[GGA-PBEsol] polar orthorhombic (Pca21) ZrO2 with Ce on 12.5% of the cation sites, clamped to the polar phase's (111) plane at +2% biaxial strain, in its own lowest orientation, one quasi-random Zr28Ce4O64 cell (remark: not checked against measurements): smallest of the three pseudocubic lattice parameters = 5.145 Å, second-longest pseudocubic lattice parameter = 5.162 Å, longest pseudocubic lattice constant = 5.332 Å
[GGA-PBEsol] antipolar orthorhombic (Pbca) Hf0.5Zr0.5O2 with Sn on 6.25% of the cation sites, clamped to the polar phase's (001) plane at +2% biaxial strain, in its own lowest orientation, one quasi-random Hf15Zr15Sn2O64 cell (remark: not checked against measurements): smallest of the three pseudocubic lattice parameters = 4.926 Å, second-longest pseudocubic lattice parameter = 5.133 Å, longest pseudocubic lattice constant = 5.353 Å
[r²SCAN+rVV10] non-polar orthorhombic (Pbcn) Hf0.5Zr0.5O2 with Sc on 6.25% of the cation sites and W on 3.12% of the cation sites, stress-free, one quasi-random Zr15Hf14Sc2WO64 cell (remark: not checked against measurements): smallest of the three pseudocubic lattice parameters = 4.939 Å, second-longest pseudocubic lattice parameter = 5.199 Å, longest pseudocubic lattice constant = 5.687 Å
[LDA] polar orthorhombic (Pca21) ZrO2 with Zn on 3.12% of the cation sites and compensating vacancies on 1.56% of the O sites, clamped to the polar phase's (111) plane at -2% biaxial strain, in its own lowest orientation, one quasi-random Zr31ZnO63 cell (remark: not checked against measurements): smallest of the three pseudocubic lattice parameters = 4.984 Å, second-longest pseudocubic lattice parameter = 5.009 Å, longest pseudocubic lattice constant = 5.167 Å
[LDA] antipolar orthorhombic (Pbca) ZrO2 doped with 12.5 cat.% Al, charge-compensated by oxygen vacancies on 3.12% of the O sites, clamped to the polar phase's (001) plane at +2% biaxial strain, in its own lowest orientation, one quasi-random Zr28Al4O62 cell (remark: not checked against measurements): smallest of the three pseudocubic lattice parameters = 4.886 Å, second-longest pseudocubic lattice parameter = 5.084 Å, longest pseudocubic lattice constant = 5.273 Å
[r²SCAN+rVV10] antipolar orthorhombic (Pbca) HfO2 with Sc on 12.5% of the cation sites and Mo on 6.25% of the cation sites, stress-free, one quasi-random Hf26Sc4Mo2O64 cell (remark: not checked against measurements): smallest of the three pseudocubic lattice parameters = 4.979 Å, second-longest pseudocubic lattice parameter = 5.036 Å, longest pseudocubic lattice constant = 5.208 Å
[HSE06] Si-doped monoclinic Hf0.75Zr0.25O2 (P21/c) with 6.25% of cation sites substituted, stress-free, one quasi-random Hf23Zr7Si2O64 cell (remark: not checked against measurements): smallest of the three pseudocubic lattice parameters = 5.112 Å, second-longest pseudocubic lattice parameter = 5.133 Å, longest pseudocubic lattice constant = 5.346 Å
[LDA] vacancy-compensated Ga-doped Hf0.75Zr0.25O2 (monoclinic, P21/c) with 12.5% Ga on cation sites and 3.12% vacancies on O sites, stress-free, one quasi-random Hf21Zr7Ga4O62 cell (remark: not checked against measurements): smallest of the three pseudocubic lattice parameters = 5.066 Å, second-longest pseudocubic lattice parameter = 5.087 Å, longest pseudocubic lattice constant = 5.222 Å
[GGA-PBEsol] polar orthorhombic (Pca21) HfO2 with Y on 6.25% of the cation sites and compensating vacancies on 1.56% of the O sites, clamped to the polar phase's (001) plane at -1% biaxial strain, in its own lowest orientation, one quasi-random Hf30Y2O63 cell (remark: not checked against measurements): smallest of the three pseudocubic lattice parameters = 4.983 Å, second-longest pseudocubic lattice parameter = 5.105 Å, longest pseudocubic lattice constant = 5.189 Å
[GGA-PBEsol] Sc/W co-doped tetragonal Hf0.5Zr0.5O2 (P42/nmc) with 12.5% Sc and 6.25% W on the cation sites, stress-free, one quasi-random Hf13Zr13Sc4W2O64 cell (remark: not checked against measurements; the tetragonal cell is distorted, and is tetragonal only on average): smallest of the three pseudocubic lattice parameters = 5.051 Å, second-longest pseudocubic lattice parameter = 5.068 Å, longest pseudocubic lattice constant = 5.223 Å
[r²SCAN+rVV10] polar orthorhombic (Pca21) ZrO2 with Ga on 6.25% of the cation sites and compensating vacancies on 1.56% of the O sites, clamped to the polar phase's (001) plane at 0% biaxial strain, in its own lowest orientation, one quasi-random Zr30Ga2O63 cell (remark: not checked against measurements): smallest of the three pseudocubic lattice parameters = 5.051 Å, second-longest pseudocubic lattice parameter = 5.078 Å, longest pseudocubic lattice constant = 5.261 Å
[GGA-PBEsol] polar orthorhombic (Pca21) ZrO2 with Ca on 6.25% of the cation sites and compensating vacancies on 3.12% of the O sites, clamped to the polar phase's (001) plane at -2% biaxial strain, in its own lowest orientation, one quasi-random Zr30Ca2O62 cell (remark: not checked against measurements): smallest of the three pseudocubic lattice parameters = 4.977 Å, second-longest pseudocubic lattice parameter = 5.102 Å, longest pseudocubic lattice constant = 5.275 Å
[r²SCAN] charge-compensated Sc-doped tetragonal ZrO2 (P42/nmc) with Sc on 12.5% of cation sites and vacancies on 3.12% of O sites, clamped to the polar phase's (001) plane at +2% biaxial strain, in its own lowest orientation, one quasi-random Zr28Sc4O62 cell (remark: not checked against measurements; the tetragonal cell is distorted, and is tetragonal only on average): smallest of the three pseudocubic lattice parameters = 5.145 Å, second-longest pseudocubic lattice parameter = 5.175 Å, longest pseudocubic lattice constant = 5.356 Å
[r²SCAN] polar orthorhombic (Pca21) HfO2 with Gd on 6.25% of the cation sites and compensating vacancies on 1.56% of the O sites, clamped to the polar phase's (111) plane at +1% biaxial strain, in its own lowest orientation, one quasi-random Hf30Gd2O63 cell (remark: not checked against measurements): smallest of the three pseudocubic lattice parameters = 5.072 Å, second-longest pseudocubic lattice parameter = 5.111 Å, longest pseudocubic lattice constant = 5.286 Å
[r²SCAN+rVV10] antipolar orthorhombic (Pbca) Hf0.25Zr0.75O2 doped with 12.5 cat.% Gd, charge-compensated by oxygen vacancies on 3.12% of the O sites, stress-free, one quasi-random Zr21Hf7Gd4O62 cell (remark: not checked against measurements): smallest of the three pseudocubic lattice parameters = 5.081 Å, second-longest pseudocubic lattice parameter = 5.145 Å, longest pseudocubic lattice constant = 5.276 Å
[GGA-PBEsol] Sn:HfO2 in the antipolar Pbca phase, 6.25 cation% Sn, clamped to the polar phase's (111) plane at 0% biaxial strain, in its own lowest orientation, one quasi-random Hf30Sn2O64 cell (remark: not checked against measurements): smallest of the three pseudocubic lattice parameters = 5.001 Å, second-longest pseudocubic lattice parameter = 5.048 Å, longest pseudocubic lattice constant = 5.224 Å
[GGA-PBEsol] nonpolar orthorhombic Pbcn polymorph of HfO2 at an Ti cation fraction of 6.25%, clamped to the polar phase's (001) plane at +1% biaxial strain, in its own lowest orientation, one quasi-random Hf30Ti2O64 cell (remark: not checked against measurements): smallest of the three pseudocubic lattice parameters = 5.049 Å, second-longest pseudocubic lattice parameter = 5.271 Å, longest pseudocubic lattice constant = 5.551 Å
[LDA] antipolar orthorhombic (Pbca) Hf0.25Zr0.75O2 with Mg on 3.12% of the cation sites and compensating vacancies on 1.56% of the O sites, stress-free, one quasi-random Zr24Hf7MgO63 cell (remark: not checked against measurements): smallest of the three pseudocubic lattice parameters = 4.976 Å, second-longest pseudocubic lattice parameter = 5.035 Å, longest pseudocubic lattice constant = 5.194 Å
[LDA] antipolar orthorhombic (Pbca) HfO2 with Sc on 9.38% of the cation sites and P on 9.38% of the cation sites, stress-free, one quasi-random Hf26Sc3P3O64 cell (remark: not checked against measurements): smallest of the three pseudocubic lattice parameters = 4.973 Å, second-longest pseudocubic lattice parameter = 5.021 Å, longest pseudocubic lattice constant = 5.168 Å
[LDA] antipolar orthorhombic (Pbca) ZrO2 doped with 6.25 cat.% La, charge-compensated by oxygen vacancies on 1.56% of the O sites, clamped to the polar phase's (111) plane at -1% biaxial strain, in its own lowest orientation, one quasi-random Zr30La2O63 cell (remark: not checked against measurements): smallest of the three pseudocubic lattice parameters = 4.998 Å, second-longest pseudocubic lattice parameter = 5.052 Å, longest pseudocubic lattice constant = 5.217 Å
[r²SCAN+rVV10] polar orthorhombic (Pca21) ZrO2 with Nd on 6.25% of the cation sites and compensating vacancies on 1.56% of the O sites, clamped to the polar phase's (001) plane at +2% biaxial strain, in its own lowest orientation, one quasi-random Zr30Nd2O63 cell (remark: not checked against measurements): smallest of the three pseudocubic lattice parameters = 5.027 Å, second-longest pseudocubic lattice parameter = 5.185 Å, longest pseudocubic lattice constant = 5.401 Å
[r²SCAN] antipolar orthorhombic (Pbca) Hf0.5Zr0.5O2 doped with 6.25 cat.% Ca, charge-compensated by oxygen vacancies on 3.12% of the O sites, clamped to the polar phase's (111) plane at 0% biaxial strain, in its own lowest orientation, one quasi-random Hf15Zr15Ca2O62 cell (remark: not checked against measurements): smallest of the three pseudocubic lattice parameters = 5.035 Å, second-longest pseudocubic lattice parameter = 5.121 Å, longest pseudocubic lattice constant = 5.271 Å
[LDA] La-substituted HfO2 in the monoclinic P21/c structure (12.5% of cation sites, filled layer by layer in adjacent planes normal to the polar phase's c axis) with charge-balancing vacancies on 3.12% of the O sublattice, stress-free, Hf28La4O62 cell (remark: not checked against measurements): smallest of the three pseudocubic lattice parameters = 5.102 Å, second-longest pseudocubic lattice parameter = 5.185 Å, longest pseudocubic lattice constant = 5.271 Å
[r²SCAN+rVV10] polar orthorhombic (Pca21) HfO2 with La on 6.25% of the cation sites and compensating vacancies on 1.56% of the O sites, clamped to the polar phase's (001) plane at 0% biaxial strain, in its own lowest orientation, one quasi-random Hf30La2O63 cell (remark: not checked against measurements): smallest of the three pseudocubic lattice parameters = 5.043 Å, second-longest pseudocubic lattice parameter = 5.091 Å, longest pseudocubic lattice constant = 5.263 Å
[LDA] Pca2₁ Hf0.5Zr0.5O2, clamped to the polar phase's (011) plane at +1% biaxial strain, in its own lowest orientation, one quasi-random Hf16Zr16O64 cell (remark: not checked against measurements): smallest of the three pseudocubic lattice parameters = 4.997 Å, second-longest pseudocubic lattice parameter = 5.021 Å, longest pseudocubic lattice constant = 5.250 Å
[LDA] polar orthorhombic (Pca21) Hf0.5Zr0.5O2 with Gd on 12.5% of the cation sites and compensating vacancies on 3.12% of the O sites, clamped to the polar phase's (001) plane at -2% biaxial strain, in its own lowest orientation, one quasi-random Hf14Zr14Gd4O62 cell (remark: not checked against measurements): smallest of the three pseudocubic lattice parameters = 4.943 Å, second-longest pseudocubic lattice parameter = 5.102 Å, longest pseudocubic lattice constant = 5.248 Å
[r²SCAN+rVV10] polar orthorhombic (Pca21) ZrO2 with La on 12.5% of the cation sites and compensating vacancies on 3.12% of the O sites, clamped to the polar phase's (001) plane at -2% biaxial strain, in its own lowest orientation, one quasi-random Zr28La4O62 cell (remark: not checked against measurements; the best-oriented polar phase is strongly distorted): smallest of the three pseudocubic lattice parameters = 5.037 Å, second-longest pseudocubic lattice parameter = 5.169 Å, longest pseudocubic lattice constant = 5.330 Å
[r²SCAN+rVV10] Hf0.5Zr0.5O2 in the antipolar Pbca phase with Sr substituting on 3.12% of cation sites and O-site vacancies on 1.56% (compensating) plus 1.56% (uncompensated) of O sites, stress-free, one quasi-random Zr16Hf15SrO62 cell (remark: not checked against measurements): smallest of the three pseudocubic lattice parameters = 5.019 Å, second-longest pseudocubic lattice parameter = 5.092 Å, longest pseudocubic lattice constant = 5.254 Å
[GGA-PBEsol] charge-compensated Lu-doped tetragonal HfO2 (P42/nmc) with Lu on 6.25% of cation sites and vacancies on 1.56% of O sites, clamped to the polar phase's (001) plane at +2% biaxial strain, in its own lowest orientation, one quasi-random Hf30Lu2O63 cell (remark: not checked against measurements; the tetragonal cell is distorted, and is tetragonal only on average): smallest of the three pseudocubic lattice parameters = 5.070 Å, second-longest pseudocubic lattice parameter = 5.129 Å, longest pseudocubic lattice constant = 5.340 Å
[r²SCAN] HfO2 in the tetragonal P42/nmc phase with 1.56% anion-site C substitution and compensating vacancies on 1.56% of the O sites, stress-free, Hf32CO62 cell (remark: not checked against measurements; the tetragonal cell is distorted, and is tetragonal only on average): smallest of the three pseudocubic lattice parameters = 5.075 Å, second-longest pseudocubic lattice parameter = 5.103 Å, longest pseudocubic lattice constant = 5.180 Å
[LDA] polar orthorhombic (Pca21) Hf0.5Zr0.5O2 with Lu on 6.25% of the cation sites and compensating vacancies on 1.56% of the O sites, clamped to the polar phase's (111) plane at -2% biaxial strain, in its own lowest orientation, one quasi-random Hf15Zr15Lu2O63 cell (remark: not checked against measurements): smallest of the three pseudocubic lattice parameters = 4.981 Å, second-longest pseudocubic lattice parameter = 5.009 Å, longest pseudocubic lattice constant = 5.153 Å
[GGA-PBEsol] La,P co-doped antipolar orthorhombic Pbca HfO2 with 3.12% La and 3.12% P on the cation sites, stress-free, one quasi-random Hf30LaPO64 cell (remark: not checked against measurements): smallest of the three pseudocubic lattice parameters = 5.010 Å, second-longest pseudocubic lattice parameter = 5.085 Å, longest pseudocubic lattice constant = 5.246 Å